Calculations on the (02-1) surface of MgNiTi3SnO10 (space group P-1) with the study of adsorption in HSE06 (starting from r2SCAN's structures) yield an adsorption energy of OH by HSE06 of 1.72 eV.
Calculations on Bi4O7 (110) (space group P-1, no. 2) (slab: large) with the study of adsorption in HSE06 (starting from r2SCAN's structures) yield an adsorption energy of OH by HSE06 of 2.02 eV.
With the study of adsorption in HSE06 (starting from r2SCAN's structures), we obtain for the (100) surface of Mg2RhHfTaO8 (space group C2) (slab: large) an adsorption energy of OH by HSE06 of 1.71 eV.
With the study of adsorption in HSE06 (starting from r2SCAN's structures), we obtain for M'-TaYO4 (010) (space group P2/c, no. 13) (slab: large) an adsorption energy of OH by HSE06 of 2.17 eV.
With the study of adsorption in HSE06 (starting from r2SCAN's structures), we obtain for the (100) surface plane of argutite (GeO2) (slab: large) an adsorption energy of OH by HSE06 of 2.09 eV.
With the study of adsorption in HSE06 (starting from r2SCAN's structures), we obtain for W3HfNiO12 (100) (space group P213, no. 198) an adsorption energy of OH by HSE06 of 1.30 eV.
Calculations on CrGaO3 (100) (space group C2/m, no. 12) (slab: large) with the study of adsorption in HSE06 (starting from r2SCAN's structures) yield an adsorption energy of OH by HSE06 of 1.26 eV.
Calculations on columbite-type V2MgO6 (010) (space group Pbcn, no. 60) (slab: large) with the study of adsorption in HSE06 (starting from r2SCAN's structures) yield an adsorption energy of OH by HSE06 of 2.03 eV.
With the study of adsorption in HSE06 (starting from r2SCAN's structures), we obtain for AlGaO3 (10-1) (space group P2/c, no. 13) (slab: large) an adsorption energy of OH by HSE06 of 1.46 eV.
Calculations on wadeite-type TiRb2Si3O9 (10-10) (slab: large) with the study of adsorption in HSE06 (starting from r2SCAN's structures) yield an adsorption energy of OH by HSE06 of 1.45 eV.
With the study of adsorption in HSE06 (starting from r2SCAN's structures), we obtain for Mo2Sc2MnO12 (100) (space group Pbcn, no. 60) (slab: large) an adsorption energy of OH by HSE06 of 2.33 eV.
With the study of adsorption in HSE06 (starting from r2SCAN's structures), we obtain for InSc3O6 (011) (space group Pcca, no. 54) an adsorption energy of OH by HSE06 of 1.15 eV.
Calculations on the (110) surface of Bi12TiO20 (space group I23) (slab: large) with the study of adsorption in HSE06 (starting from r2SCAN's structures) yield an adsorption energy of OH by HSE06 of 1.65 eV.
With the study of adsorption in HSE06 (starting from r2SCAN's structures), we obtain for TiNiTeO6 (0001) (space group P312, no. 149) (slab: large) an adsorption energy of OH by HSE06 of 1.61 eV.
With the study of adsorption in HSE06 (starting from r2SCAN's structures), we obtain for Ni5Sb4O15 (0001) (space group P-3, no. 147) (slab: large) an adsorption energy of OH by HSE06 of 1.46 eV.
With the study of adsorption in HSE06 (starting from r2SCAN's structures), we obtain for the (0001) surface of Ta2Mo2O11 (space group R-3m) an adsorption energy of OH by HSE06 of 2.79 eV.
Calculations on V4MgO8 (110) (space group Imm2, no. 44) with the study of adsorption in HSE06 (starting from r2SCAN's structures) yield an adsorption energy of OH by HSE06 of 0.23 eV.
With the study of adsorption in HSE06 (starting from r2SCAN's structures), we obtain for B-Nb2O5 (111) (space group C2/c, no. 15) an adsorption energy of OH by HSE06 of 1.95 eV.
With the study of adsorption in HSE06 (starting from r2SCAN's structures), we obtain for Ni3ZnO4 (100) (space group I4/mmm, no. 139) (slab: large) an adsorption energy of OH by HSE06 of 1.96 eV.
Calculations on Al2Zn7Mg12 (001) (space group Cmmm, no. 65) with the study of adsorption in HSE06 (starting from r2SCAN's structures) yield an adsorption energy of OH by HSE06 of -1.26 eV.
With the study of adsorption in HSE06 (starting from r2SCAN's structures), we obtain for inverse trirutile WCr2O6 (001) (slab: large) an adsorption energy of OH by HSE06 of 0.34 eV.
With the study of adsorption in HSE06 (starting from r2SCAN's structures), we obtain for Y2Ge2O7 (110) (space group C2/m, no. 12) (slab: large) an adsorption energy of OH by HSE06 of 2.01 eV.
With the study of adsorption in HSE06 (starting from r2SCAN's structures), we obtain for ilmenite-type MnNiO3 (0001) (space group R-3, no. 148) (slab: large) an adsorption energy of OH by HSE06 of 1.36 eV.
With the study of adsorption in HSE06 (starting from r2SCAN's structures), we obtain for the (001) surface of CaCu2O4 (space group I41/a) (slab: large) an adsorption energy of OH by HSE06 of 1.09 eV.
Calculations on CrNiO4 (011) (space group Cmcm, no. 63) (slab: large) with the study of adsorption in HSE06 (starting from r2SCAN's structures) yield an adsorption energy of OH by HSE06 of 1.88 eV.
Calculations on wolframite-type TaGaO4 (010) (slab: large) with the study of adsorption in HSE06 (starting from r2SCAN's structures) yield an adsorption energy of OH by HSE06 of 2.32 eV.
Calculations on Ga6Pb5O14 (110) (space group Cmc21, no. 36) (slab: large) with the study of adsorption in HSE06 (starting from r2SCAN's structures) yield an adsorption energy of OH by HSE06 of 0.48 eV.
Calculations on NiMg4Cu4O9 (80-1) (space group C2/m, no. 12) (slab: large) with the study of adsorption in HSE06 (starting from r2SCAN's structures) yield an adsorption energy of OH by HSE06 of 1.74 eV.
Calculations on the (111) surface of LiBiO3 (space group Pnna) with the study of adsorption in HSE06 (starting from r2SCAN's structures) yield an adsorption energy of OH by HSE06 of 0.26 eV.
Calculations on InNaSi2O6 (110) (space group C2/c, no. 15) (slab: large) with the study of adsorption in HSE06 (starting from r2SCAN's structures) yield an adsorption energy of OH by HSE06 of 2.01 eV.
With the study of adsorption in HSE06 (starting from r2SCAN's structures), we obtain for V3Pb4AgO12 (11-20) (space group P-3, no. 147) (slab: large) an adsorption energy of OH by HSE06 of 1.67 eV.
With the study of adsorption in HSE06 (starting from r2SCAN's structures), we obtain for Mo2Nb3KO14 (0001) (space group R-3m, no. 166) (slab: large) an adsorption energy of OH by HSE06 of 2.65 eV.